According to optB88-vdW//rev-vdW-DF2, the reaction Ta(CH3O)3(NH2)* → Ta(CH3OH)(CH3O)2(NH)* on N-terminated ε-TaN(10-11) (remark: the same calculation in rev-vdW-DF2 missed its lab check) has a reaction barrier measured from the adsorbed reactant of 1.24 eV.
According to r2SCAN+rVV10, Al-doped tetragonal (P42/nmc) Hf0.5Zr0.5O2 with Al on 6.25% of cation sites and compensating vacancies on 1.56% of O sites (epitaxial constraint: polar phase (001), biaxial strain 0%, orientation of lowest energy for this phase, 1 SQS, Hf15Zr15Al2O63) (remark: the tetragonal cell is distorted, and is tetragonal only on average) has an average effective coordination number of O of 3.1 and an average bond length lav of O of 2.104 Å.
At the r2SCAN+rVV10 level, the reaction [C2H3O2]* + Mo(PhEt)2 → [C2H3O2]Mo(PhEt)* + PhEt (Mo(PhEt)2 = bis(ethylbenzene)molybdenum) at a full inhibitor layer of acetic acid (bound by AcOH + OH* → C2H3O2* + H2O; 3.4 per nm²), less one molecule per cell, on amorphous SiO2 with 4.1 OH per nm² (1.45 nm² cell) (remark: not checked against measurements; from a constrained structure, not a true saddle; one patch of a glass that a learned potential made; the constraint may raise the top; the products lie above the transition state; the slab has a lower form) shows an apparent activation energy relative to the separated reactants of 0.92 eV.
According to HISS, a complex of a platinum substitutional and a zinc substitutional in Si (μ_tot(q = 0) = 0 μB, μ_tot(q = -1) = 1 μB) (remark: such values missed their lab check) has a free-to-bound emission linewidth at 0 K (electron capture in charge state 0) of 0.09 eV and an emission FWHM at 0 K for hole capture in charge state -1 of 0.10 eV.
At the DFT-HSE06 level, a regular Hf-O bond near the interface of monoclinic HfO2(001) on amorphous SiO2 (0.3 Å into the monoclinic HfO2 from interface 1, total charge 0, reaction: Hf-O + H2 → Hf-H + H-O) (remark: one path at one site in one model; not checked against measurements) shows an ETS − EIS of 1.67 eV, an energy of the transition state relative to the final state of 0.61 eV and a ΔE = E_final − E_initial of 1.06 eV.
At the r2SCAN+rVV10//rev-vdW-DF2 level, the (011) surface of Rh2Si [Pnma] (outer planes as cut: Rh2/Rh2/Si2/Si2 at depths of 0.0/0.9/1.1/2.1 Å, axes: 5.5 × 3.9 × 7.4 Å) (remark: not checked against measurements) shows a work function Φ of 4.48 eV.
According to transition-state theory on optB88-vdW//r2SCAN+rVV10, the reaction O-H* + MoCl5 → O-MoCl4* + HCl at a full inhibitor layer of hexanethiol (bound by HexSH + OH* → C6H13S* + H2O; 4.5 per nm²) on amorphous Al2O3 with 7.2 OH/nm² (at a gas pressure of 10 Pa, in a 1.11 nm² simulation cell) (remark: not checked against measurements; from a constrained structure, not a true saddle; one patch of a glass that a learned potential made; the slab has a lower form; with estimated vibrations) has a log₁₀ of the net reaction rate per surface site (s⁻¹) at 250 °C, side reactions ignored of -17.9, a log₁₀ of the net reaction rate per surface site (s⁻¹) at 400 °C, side reactions ignored of -14.5 and a log₁₀ of the net reaction rate per surface site (s⁻¹) at 550 °C, side reactions ignored of -12.2.
At the PBEsol on r2SCAN geometries level, substitutional gold on an tantalum site in a-Ta50C25N25 (avg. over sites) (remark: not checked against measurements; a learned potential made the glass; some hops don't start from their lowest state; some hops differ from the host atom's; only 1 site gave a value; sites were chosen for an easy hop of the host's atom) shows an activation energy offset from tantalum self-diffusion by vacancy hopping (migration energy difference minus vacancy binding energy) of -1.36 eV.
According to DFT-PBEsol, the Mo-terminated A15 Mo3Al(001) / 8.2 O atoms per nm² / AlMo2-terminated A15 Mo3Al(001) junction (listed from the bottom up, close-packed rows parallel) (remark: the same calculation in r2SCAN missed its lab check; an idealized interface; a lower structure may exist) has a W_sep at the weakest cut of 2.92 J m⁻².
At the HSE06-D3(BJ)//r2SCAN+rVV10 level, the reaction Si4H10(g) → Si2H5* + Si2H5* (dissociative adsorption) at the two atoms of one dimer (bare Ge and bare Ge) on otherwise H-covered Ge(001) with a (2×1) reconstruction (surface supercell of 2.56 nm²) (remark: not checked against measurements) shows an adsorption energy of the reactant before it reacts (negative values mean binding) of -0.92 eV and a reaction energy ΔE, separated reactants → product of -2.66 eV.
According to rev-vdW-DF2, atomic H adsorbed on Mo(110) precovered with 5.3 Cl per nm² (1.12 nm² cell) has a net QTAIM charge on the adsorbate of -0.42 e, an adsorption-induced work function change of 0.02 eV and a highest harmonic wavenumber of the adsorbate of 1278 cm-1.
According to TASK on r2SCAN+rVV10 geometries, 2H-MoSe2 (P63/mmc) with Nb on 12.5% of the Mo sites (2.0×10²¹ cm⁻³) (bulk layered crystal, periodic array of neutral dopants, at the undoped r2SCAN+rVV10 lattice, no spin-orbit coupling) (remark: the same calculation in HSE06 missed its lab check) has a rigid-band optical mass of the undoped host at the same hole density of 1.01 m_0 and a bare plasma frequency ωp of the pristine host under rigid-band p-type doping to the same carrier density of 1.66 eV.